DFT results

## rock-salt hafnium nitride (Fm$\bar{3}$m), (001) surface, thickness t = 11.3 Å
DFT (PBEsol) results
surface formation energy: 1.71 J/m^2

## YNiC$_2$ (Amm2), (010) surface, thickness t = 6.7 Å
DFT (PBEsol) results
surface formation energy: 2.45 J/m^2

## GaAl$_2$P$_3$ (P3m1), (11$\bar{2}$0) surface, thickness t = 7.7 Å
optB88-vdW results
remark: doubtful: it includes the strain energy of another functional's geometry
surface formation energy: 1.06 J/m^2

## ordered Mg$_{0.5}$Zn$_{0.5}$O (R$\bar{3}$m), (11$\bar{2}$0) surface, thickness t = 7.5 Å
DFT (PBE) results
remark: doubtful: it includes the strain energy of another functional's geometry
surface formation energy: 1.98 J/m^2